Calculated properties

Within PET-OMAD-S (machine-learned potential), AlIn4P3As2 [No. 44] is found to have an isotropic shear modulus μ (Hill approximation) of 29.36 GPa, a polycrystalline Young's modulus (Hill) of 76.23 GPa, a Poisson's ratio (Voigt–Reuss–Hill average) of 0.298, a theoretical Vickers hardness (H_v, empirical model) of 4.434 GPa, a polycrystalline longitudinal sound velocity of 4.620 km/s and a polycrystalline transverse sound velocity of 2.479 km/s.

Within DFT-PBEsol, Ca2AuP [R3m] is found to have an isotropic shear modulus μ (Hill approximation) of 18.95 GPa, a polycrystalline Young's modulus (Hill) of 49.45 GPa, an elastic modulus C11 of 70.23 GPa, an elastic modulus C12 of 32.20 GPa and an elastic modulus C13 of 28.97 GPa.

Within PET-OMat-S (machine-learned potential), LaIr2GaSi [I4mm] is found to have an isotropic shear modulus μ (Hill approximation) of 77.62 GPa, a polycrystalline Young's modulus (Hill) of 194.2 GPa, an elastic modulus C11 of 239.0 GPa, an elastic modulus C12 of 106.9 GPa, an elastic modulus C13 of 75.01 GPa and an elastic modulus C33 of 192.9 GPa.

Within PET-OMat-S (machine-learned potential), Mn3FePd4 [P2/m] is found to have an isotropic shear modulus μ (Hill approximation) of 46.36 GPa, a polycrystalline Young's modulus (Hill) of 122.8 GPa, a Poisson's ratio (Voigt–Reuss–Hill average) of 0.324, a polycrystalline longitudinal sound velocity of 4.425 km/s, a polycrystalline transverse sound velocity of 2.258 km/s and a Debye temperature (elastic) of 307.1 K.

Within PET-OMAD-S (machine-learned potential), ZnPtHfMg [No. 131] is found to have an isotropic shear modulus μ (Hill approximation) of 49.51 GPa, a polycrystalline Young's modulus (Hill) of 131.7 GPa, an elastic modulus C11 of 201.8 GPa, an elastic modulus C12 of 69.61 GPa, an elastic modulus C13 of 113.8 GPa and an elastic modulus C33 of 166.3 GPa.

Within MACE-MPA-0 (machine-learned potential), AlNi2Mg [No. 194] is found to have an isotropic shear modulus μ (Hill approximation) of 52.68 GPa, a polycrystalline Young's modulus (Hill) of 135.1 GPa, a ΔE (vs. P4/mmm phase) of 75.32 meV atom⁻¹, a Poisson's ratio (Voigt–Reuss–Hill average) of 0.282, a polycrystalline longitudinal sound velocity of 5.918 km/s and a polycrystalline transverse sound velocity of 3.259 km/s.

Ta4Ag [I4/m] was studied in SevenNet-l3i5 (machine-learned potential) (remark: doubtful: it relaxed to a cell whose proportions differ from the given one's by over 8%), where its isotropic shear modulus μ (Hill approximation) equals 30.26 GPa, its polycrystalline Young's modulus (Hill) equals 85.23 GPa, its elastic modulus C11 equals 191.9 GPa, its elastic modulus C12 equals 113.1 GPa, its elastic modulus C13 equals 151.4 GPa and its elastic modulus C33 equals 195.4 GPa.

Within PET-OMat-S (machine-learned potential), Co8Mo3Ti [No. 156] is found to have an isotropic shear modulus μ (Hill approximation) of 98.65 GPa, a polycrystalline Young's modulus (Hill) of 252.0 GPa, an elastic modulus C11 of 349.4 GPa, an elastic modulus C12 of 116.8 GPa, an elastic modulus C13 of 113.8 GPa and an elastic modulus C33 of 312.9 GPa.